DFT results

Be2W2BN5 (space group R3m) by r2SCAN → volume 8.3 Å³ per atom
Pb<sub>2</sub>Na<sub>3</sub>Cl<sub>7</sub> (space group C2/m, no. 12) by r²SCAN+rVV10 → energy of formation -1.79 eV per atom
CdHgSiTe<sub>4</sub> (space group I-4, no. 82) by r²SCAN+rVV10 → density 6.28 g/cm³, energy above competing phases 0 meV/atom, cohesive energy 2.65 eV/atom
Ti<sub>5</sub>MgN<sub>6</sub> (space group C2/m, no. 12) by r2SCAN → net moment 0.00 μB per atom
LiSbN<sub>2</sub> (space group Pmc2<sub>1</sub>, no. 26) by HSE06 → calculated least direct gap 2.26 eV
BiLiTe<sub>2</sub> (space group Cm, no. 8) by r²SCAN+D4 → density 6.44 g/cm³, energy above competing phases 53 meV/atom
WHfAs<sub>4</sub> (space group Cm, no. 8) by r²SCAN+rVV10 → volume 18.1 Å³ per atom
BaLiP (space group P6<sub>3</sub>/mmc, no. 194) by r²SCAN+rVV10 → lowest optical vibration at Γ 64 cm⁻¹, highest vibration at Γ, with the longitudinal shift 397 cm⁻¹, mean frequency of the polar vibrations 126 cm⁻¹